Calculated properties

According to LDA, In and La co-doped wurtzite AlN (8.33% and 8.33% of cation sites, respectively) (σ = 0, single SQS configuration, Al₄₀In₄La₄N₄₈) has a static permittivity perpendicular to c (at fixed strain) of 10.26 and a static permittivity along c (at fixed strain) of 11.94. At the PBEsol level, wurtzite Al0.83Sc0.17N with compensating vacancies on 2.08% of the cation sites and compensating vacancies on 2.08% of the N sites (stress-free, one quasi-random Al39Sc8N47 cell) shows a static permittivity perpendicular to c (at fixed strain) of 9.46 and a static permittivity along c (at fixed strain) of 12.29. According to r²SCAN+rVV10, wurtzite Al₀.₇₅Sc₀.₂₅N alloyed with Y at 16.7% of the cation sites ((0001) film, -1% biaxial strain, one Al₂₈Sc₁₂Y₈N₄₈ SQS) (remark: not checked against measurements) has a static permittivity perpendicular to c (at fixed strain) of 10.22 and a static permittivity along c (at fixed strain) of 13.70. At the r²SCAN+rVV10 level, w-AlN with 6.25% O on the anion sublattice and 2.08% compensating vacancies on the cation sublattice (Al₄₇N₄₅O₃ supercell, -1% biaxial strain in the (0001) film plane) (remark: not checked against measurements) shows a static permittivity perpendicular to c (at fixed strain) of 7.41 and a static permittivity along c (at fixed strain) of 8.98. According to LDA, layer-ordered wurtzite AlN with B on 16.7% of cation sites, filling one basal plane after the next adjacent one (Al₄₀B₈N₄₈ periodic cell, no epitaxial constraint, relaxed lattice) has a static permittivity perpendicular to c (at fixed strain) of 8.90 and a static permittivity along c (at fixed strain) of 9.88. According to LDA, wurtzite AlN with Mg on 25% of the cation sites and Ta on 12.5% of the cation sites ((0001) film at +1% biaxial strain, one quasi-random Al30Mg12Ta6N48 cell) (remark: not checked against measurements) has a static permittivity perpendicular to c (at fixed strain) of 9.40 and a static permittivity along c (at fixed strain) of 12.58. At the HSE06 level, wurtzite Ga₀.₇₅Sc₀.₂₅N alloyed with In at 16.7% of the cation sites (σ = 0, single SQS configuration, Ga₂₈Sc₁₂In₈N₄₈) (remark: not checked against measurements) shows a static permittivity perpendicular to c (at fixed strain) of 10.34 and a static permittivity along c (at fixed strain) of 12.32. At the HSE06 level, Mg and Si co-doped wurtzite GaN (25% and 25% of cation sites, respectively) (σ = 0, single SQS configuration, Ga₂₄Mg₁₂Si₁₂N₄₈) (remark: not checked against measurements) shows a static permittivity perpendicular to c (at fixed strain) of 9.20 and a static permittivity along c (at fixed strain) of 10.04. According to r2SCAN, wurtzite Al0.67Sc0.33N with Ga on 8.33% of the cation sites ((0001) film at +3% biaxial strain, one quasi-random Al28Sc16Ga4N48 cell) (remark: not checked against measurements) has a static permittivity perpendicular to c (at fixed strain) of 10.17 and a static permittivity along c (at fixed strain) of 16.32. According to PBEsol, wurtzite AlN with Zn on 16.7% of the cation sites and Zr on 16.7% of the cation sites ((0001) film at -3% biaxial strain, one quasi-random Al32Zn8Zr8N48 cell) (remark: not checked against measurements) has a static permittivity perpendicular to c (at fixed strain) of 10.65 and a static permittivity along c (at fixed strain) of 13.56. At the r2SCAN level, wurtzite AlN with In on 41.7% of the cation sites (stress-free, one quasi-random Al28In20N48 cell) shows a static permittivity perpendicular to c (at fixed strain) of 9.49 and a static permittivity along c (at fixed strain) of 10.83. According to LDA, wurtzite GaN alloyed with Lu at 50% of the cation sites (σ = 0, single SQS configuration, Ga₂₄Lu₂₄N₄₈) (remark: not checked against measurements) has a static permittivity perpendicular to c (at fixed strain) of 11.08 and a static permittivity along c (at fixed strain) of 14.82.